Simulation summary

crystal, space group, case, method, computed energy gap [eV]
monoclinic Sc8C2N3, "C2/m, monoclinic", "(110) slab, 5.5 Å slab", HSE06, 0.0
HfSn2S2Te4, Cm, -, HSE06+D3(BJ), 0.0